{"compound": "WSe2 (2H polytype, P63/mmc) containing 6.7×10²⁰ Sb atoms per cm³ on 2.08% of its Se lattice sites", "system": "bulk layered crystal, periodic array of neutral dopants, at the undoped r2SCAN+rVV10 lattice, no spin-orbit coupling", "method": "r²SCAN on r²SCAN+rVV10 geometries", "remark": "not checked against measurements; the sampled k-points may miss some valleys", "Fermi level below the valence band edge [eV]": 0.240, "Fermi level below the conduction band edge [eV]": 1.335}
{"compound": "BAs (F-43m) with C on 6.25% of the As sites (2.3×10²¹ cm⁻³)", "system": "periodic array of neutral dopants, at the undoped r2SCAN lattice, no spin-orbit coupling", "method": "HSE06 on r²SCAN geometries", "remark": "not checked against measurements", "Fermi level below the valence band edge (undoped host with as many holes in jellium) [eV]": 0.612}
{"compound": "2H-MoTe2 (P63/mmc) with Nb on 2% of the Mo sites (2.6×10²⁰ cm⁻³)", "system": "bulk layered crystal, periodic array of neutral dopants, at the undoped r2SCAN+rVV10 lattice, no spin-orbit coupling", "method": "LAK on r²SCAN+rVV10 geometries", "remark": "not checked against measurements; the sampled k-points may miss some valleys", "Fermi level below the valence band edge (undoped host with as many holes in jellium) [eV]": 0.081}
{"compound": "Be-doped InAlP2 (P-4m2, 1.4×10²¹ cm⁻³, 12.5% of In sites substituted)", "system": "ordered alloy, periodic array of neutral dopants, at the undoped r2SCAN lattice, no spin-orbit coupling", "method": "HSE06 on r²SCAN geometries", "remark": "not checked against measurements", "Fermi level below the valence band edge [eV]": 0.300, "Fermi level below the conduction band edge [eV]": 2.541}
{"compound": "heavily Be-doped GaAlAs2 (P-4m2) with 3.12% substitution on the Ga sublattice (3.4×10²⁰ cm⁻³)", "system": "ordered alloy, periodic array of neutral dopants, at the undoped r2SCAN lattice, no spin-orbit coupling", "method": "DFT (r2SCAN)", "remark": "not checked against measurements", "Fermi level below the valence band edge (undoped host with as many holes in jellium) [eV]": 0.121}
{"compound": "Si-doped GaAlAs2 (P-4m2, 1.4×10²¹ cm⁻³, 6.25% of As sites substituted)", "system": "ordered alloy, periodic array of neutral dopants, at the undoped r2SCAN lattice, no spin-orbit coupling", "method": "TASK on r²SCAN geometries", "remark": "not checked against measurements", "Fermi level below the valence band edge (undoped host with as many holes in jellium) [eV]": 0.294}
{"compound": "heavily In-doped Si3Ge (P-4m2) with 3.12% substitution on the Ge sublattice (3.8×10²⁰ cm⁻³)", "system": "ordered alloy, periodic array of neutral dopants, at the undoped r2SCAN lattice, no spin-orbit coupling", "method": "TASK on r²SCAN geometries", "remark": "not checked against measurements", "Fermi level below the valence band edge (undoped host with as many holes in jellium) [eV]": 0.209}